At the LDA level, rhombohedral ordered In0.25Ga0.25Al0.5N (R3m, #160) (-3.6% biaxial (0001) strain at constant perpendicular cell length) shows a strain energy per atom of 46.97 meV per atom and a mean in-plane stress (negative in compression) of -18.97 GPa.

At the PBEsol level, orthorhombic LaTaO4 ([010] axis strained by +2%, remaining dimensions unchanged) shows a strain energy per atom of 2.239 meV per atom and a σ_uniaxial (tensile > 0) of 2.584 GPa.

According to PBEsol, hexagonal ordered KSe0.5S0.5 (P63mc, #186) (biaxial ε∥ = +1.5%, (0001) plane) has a strain energy per atom of 2.048 meV per atom and a mean in-plane stress (negative in compression) of 0.689 GPa.

According to PET-MAD-S 1.6 (machine-learned potential), fcc Ir (Fm-3m, #225) (uniaxial [110] strain of +0.8%) has a strain energy per atom of 1.386 meV per atom and a σ_uniaxial (tensile > 0) of 3.697 GPa.

At the GFN1-xTB (tight binding) level, hexagonal ordered Si0.5Ge0.5 (P63mc, #186) (biaxial ε∥ = +0.5%, (10-10) plane) shows a strain energy per atom of 0.525 meV per atom and a mean in-plane stress (negative in compression) of 0.722 GPa.

According to r²SCAN, orthorhombic TiAg (Pmma, #51) (biaxial ε∥ = +1.2%, (010) plane) (remark: doubtful) has a strain energy per atom of 2.033 meV per atom.

At the SevenNet-0 (machine-learned potential) level, InGa3P3Sb (R3m) (+0.5% biaxial strain in the (0001) plane) shows a strain energy per atom of 0.374 meV per atom and a mean in-plane stress (negative in compression) of 0.483 GPa.

At the PBEsol level, monoclinic Nb2O5 (C2/m, #12) ([001] axis strained by +3%, remaining dimensions unchanged) shows a strain energy per atom of 1.571 meV per atom and a σ_uniaxial (tensile > 0) of 0.949 GPa.

At the r²SCAN level, zinc blende BP (F-43m, #216) (uniaxial [110] strain of -1%) shows a strain energy per atom of 1.486 meV per atom and a σ_uniaxial (tensile > 0) of -4.116 GPa.

At the rVV10 level, orthorhombic TiS3 (Cmcm, #63) (biaxial ε∥ = +0.75%, (010) plane) shows a strain energy per atom of 0.976 meV per atom and a mean in-plane stress (negative in compression) of 1.063 GPa.

According to r2SCAN+SOC, cubic MgLaCu2 (Fm-3m, #225) (biaxial ε∥ = +1.2%, (111) plane) (remark: doubtful) has a strain energy per atom of -0.469 meV per atom.

According to PET-OMat-S (machine-learned potential), Mn2AlB2 MAB phase (Cmmm, #65) ([100] axis strained by +2%, remaining dimensions unchanged) has a strain energy per atom of 4.629 meV per atom and a σ_uniaxial (tensile > 0) of 7.881 GPa.

According to r²SCAN, rhombohedral ordered Mg0.2Hg0.8S0.8Se0.2 (R3m, #160) (+1.6% biaxial (0001) strain at constant perpendicular cell length) has a strain energy per atom of 5.254 meV per atom and a mean in-plane stress (negative in compression) of 1.949 GPa.

According to EAM (force field), tetragonal TaPd2Ni (P4/mmm, #123) (-3.6% biaxial (001) strain at constant perpendicular cell length) (remark: doubtful: it relaxed to a cell whose proportions differ from the given one's by over 8%) has a strain energy per atom of 68.68 meV per atom and a mean in-plane stress (negative in compression) of -22.76 GPa.

At the r2SCAN+rVV10 level, trigonal ordered In0.25Ga0.75P0.25Sb0.75 (P3m1, #156) (uniaxial [0001] strain of +2%) shows a strain energy per atom of 4.048 meV per atom and a σ_uniaxial (tensile > 0) of 2.320 GPa.

According to r2SCAN+D3(BJ), Pb2CdI6 (P-31m) (-1.5% biaxial strain in the (0001) plane) has a strain energy per atom of 2.051 meV per atom and a mean in-plane stress (negative in compression) of -0.541 GPa.

At the r²SCAN level, anticotunnite Li2O ([100] axis strained by +1.6%, remaining dimensions unchanged) shows a strain energy per atom of 0.655 meV per atom and a σ_uniaxial (tensile > 0) of 3.083 GPa.

According to SCAN+rVV10, C54 TiSi2 (Fddd, #70) (uniaxial [001] strain of +2.4%) (remark: doubtful) has a strain energy per atom of 9.266 meV per atom.

According to r²SCAN, wurtzite CdSe (P63mc) (-1% biaxial strain in the (11-20) plane) has a strain energy per atom of 1.414 meV per atom and a mean in-plane stress (negative in compression) of -0.658 GPa.

According to PET-OMAD-S (machine-learned potential), BeO2 (Pa-3) (+2% biaxial strain in the (001) plane) has a strain energy per atom of 5.162 meV per atom and a mean in-plane stress (negative in compression) of 5.990 GPa.

At the MACE-MPA-0 (machine-learned potential) level, TiSi2-type RuAl2 (uniaxial [010] strain of +0.75%) shows a strain energy per atom of 0.686 meV per atom and a σ_uniaxial (tensile > 0) of 2.103 GPa.

According to PET-OMat-S+D3(BJ) (machine-learned potential), CuGaSeTe (I212121) (+2.4% biaxial strain in the (100) plane, other dimensions held) has a strain energy per atom of 10.66 meV per atom and a mean in-plane stress (negative in compression) of 2.776 GPa.

At the MACE-MPA-0 (machine-learned potential) level, trigonal Si5C (P3m1, #156) (biaxial ε∥ = -1.6%, (0001) plane) shows a strain energy per atom of 3.573 meV per atom and a mean in-plane stress (negative in compression) of -2.064 GPa.

According to PBEsol, rhombohedral ordered Zn0.25Mg0.75S0.75Se0.25 (R3m, #160) (biaxial ε∥ = +0.5%, (11-20) plane) has a strain energy per atom of 0.343 meV per atom and a mean in-plane stress (negative in compression) of 0.489 GPa.

At the r2SCAN+rVV10 level, 2H-WSe2 (biaxial ε∥ = +3%, (0001) plane) shows a strain energy per atom of 26.37 meV per atom and a mean in-plane stress (negative in compression) of 6.518 GPa.

According to vdW-DF-cx, tetragonal ordered Cs0.5K0.25Rb0.25CaSb (I4mm, #107) (uniaxial [100] strain of -1%) has a strain energy per atom of 0.416 meV per atom and a σ_uniaxial (tensile > 0) of -0.330 GPa.

At the PET-OMat-S (machine-learned potential) level, Rh10SnPb (C2/m) (+2% uniaxial strain along [100], other dimensions held) shows a strain energy per atom of 5.380 meV per atom and a σ_uniaxial (tensile > 0) of 5.537 GPa.

According to PBEsol, CsRb2ReO4 (I-4) (+1.6% biaxial strain in the (001) plane) has a strain energy per atom of 1.724 meV per atom and a mean in-plane stress (negative in compression) of 0.797 GPa.

At the PBEsol level, rhombohedral AlBN2 (R3m, #160) ([0001] axis strained by +1.6%, remaining dimensions unchanged) shows a strain energy per atom of 4.244 meV per atom and a σ_uniaxial (tensile > 0) of 10.40 GPa.

According to LDA, CsCl-type PdAl (biaxial ε∥ = +2.4%, (001) plane) (remark: doubtful: the k-mesh, or the interpolation on it, may be too coarse) has a strain energy per atom of 5.637 meV per atom and a mean in-plane stress (negative in compression) of 3.688 GPa.

At the GFN1-xTB (tight binding) level, rutile TiO2 (P42/mnm, #136) (+5.4% shear deformation between [110] and [001]) shows a strain energy per atom of 8.697 meV per atom and a shear stress of 5.597 GPa.

According to PET-OMAD-S (machine-learned potential), rhombohedral ordered In0.8Ga0.2As0.6Sb0.4 (R3m, #160) (biaxial ε∥ = +1.5%, (11-20) plane) has a strain energy per atom of 3.783 meV per atom and a mean in-plane stress (negative in compression) of 1.344 GPa.